Computed values

[r²SCAN+rVV10] CoPd2Te6 in C2/m, No. 12: ρλ along the worst axis = 33.1 ×10⁻¹⁶ Ω m²
[r2SCAN meta-GGA] Mg6RhAg in I4/mmm, No. 139: ρλ along the worst axis = 24.2 ×10⁻¹⁶ Ω m²
[r2SCAN meta-GGA] ScCoAs in Pnma, No. 62: ρλ along the worst axis = 133 ×10⁻¹⁶ Ω m², transport spin polarization Pt = 30 %
[r2SCAN meta-GGA] Co2GeAs in P21/c, No. 14: ρλ along the worst axis = 48.8 ×10⁻¹⁶ Ω m²
[r2SCAN meta-GGA] Hf6N in P-31c, No. 163: ρλ along the worst axis = 33.2 ×10⁻¹⁶ Ω m²
[r2SCAN meta-GGA] NiIr2 in C2/m, No. 12: ρλ along the worst axis = 13.1 ×10⁻¹⁶ Ω m²
[r2SCAN meta-GGA] ZnSc6S4 in Cmcm, No. 63: ρλ along the worst axis = 30.0 ×10⁻¹⁶ Ω m²
[r2SCAN meta-GGA] CaRhZn in Pnma, No. 62: ρλ along the worst axis = 24.9 ×10⁻¹⁶ Ω m²
[r2SCAN meta-GGA] CePdAs in P63/mmc, No. 194: ρλ along the worst axis = 264 ×10⁻¹⁶ Ω m², transport spin polarization Pt = -14 %
[r2SCAN meta-GGA] VW2Al8 in C2/m: ρλ along the worst axis = 41.7 ×10⁻¹⁶ Ω m², transport spin polarization Pt = -70 %
[r2SCAN meta-GGA] Al5Si in Cmmm, No. 65: ρλ along the worst axis = 6.34 ×10⁻¹⁶ Ω m²
[r2SCAN meta-GGA] Eu2F5 in C2/c, No. 15: ρλ along the worst axis = 235 ×10⁻¹⁶ Ω m², transport spin polarization Pt = 100 %
[r2SCAN meta-GGA] Ni2CuAl3 in P4/mmm, No. 123: ρλ along the worst axis = 12.3 ×10⁻¹⁶ Ω m²
[r2SCAN meta-GGA] Nb2CoPt in P4/mmm: ρλ along the worst axis = 12.3 ×10⁻¹⁶ Ω m²
[r2SCAN meta-GGA] Sc3Pd5 in Cmmm: ρλ along the worst axis = 19.7 ×10⁻¹⁶ Ω m²
[r2SCAN meta-GGA] La5Co2Te in I4/mcm, No. 140: ρλ along the worst axis = 46.4 ×10⁻¹⁶ Ω m², transport spin polarization Pt = -9 %
[r2SCAN meta-GGA] LaCrAl5 in P4/mmm: ρλ along the worst axis = 48.1 ×10⁻¹⁶ Ω m²
[r2SCAN meta-GGA] Rh2Ir in I4/mmm: ρλ along the worst axis = 4.79 ×10⁻¹⁶ Ω m²
[r2SCAN meta-GGA] NbVW14 in Cmmm, No. 65: ρλ along the worst axis = 10.6 ×10⁻¹⁶ Ω m²
[r2SCAN meta-GGA] SmPdAs in P63mc, No. 186: ρλ along the worst axis = 125 ×10⁻¹⁶ Ω m²
[r2SCAN meta-GGA] NbNi2Ru in P4/mmm, No. 123: ρλ along the worst axis = 17.7 ×10⁻¹⁶ Ω m², transport spin polarization Pt = -9 %
[r2SCAN meta-GGA] TaVSi in P-62m, No. 189: ρλ along the worst axis = 53.9 ×10⁻¹⁶ Ω m², transport spin polarization Pt = -5 %
[r2SCAN meta-GGA] Sc6AlBi2 in P-62m: ρλ along the worst axis = 49.4 ×10⁻¹⁶ Ω m², transport spin polarization Pt = -24 %
[r2SCAN meta-GGA] Sc3Rh4Bi in R-3m, No. 166: ρλ along the worst axis = 25.8 ×10⁻¹⁶ Ω m²
[r²SCAN+rVV10] Y5SnS5 in C2/m, No. 12: ρλ along the worst axis = 48.0 ×10⁻¹⁶ Ω m²
[r2SCAN meta-GGA] Sc4RuRh3 in Pmmm, No. 47: ρλ along the worst axis = 17.5 ×10⁻¹⁶ Ω m²
[r2SCAN meta-GGA] Pt9Cu3B5 in P-62m, No. 189: ρλ along the worst axis = 66.8 ×10⁻¹⁶ Ω m²
[r2SCAN meta-GGA] MgHf2Pd2 in P4/mbm: ρλ along the worst axis = 24.1 ×10⁻¹⁶ Ω m²
[r2SCAN meta-GGA] Ca2CuAu3 in Fmmm: ρλ along the worst axis = 23.9 ×10⁻¹⁶ Ω m²
[r2SCAN meta-GGA] VW6Mo in P4/mmm: ρλ along the worst axis = 10.9 ×10⁻¹⁶ Ω m²
[r2SCAN meta-GGA] Zr9TiIn2 in P4/mmm, No. 123: ρλ along the worst axis = 25.9 ×10⁻¹⁶ Ω m²
[r2SCAN meta-GGA] HfNb2C2 in Immm, No. 71: ρλ along the worst axis = 43.1 ×10⁻¹⁶ Ω m²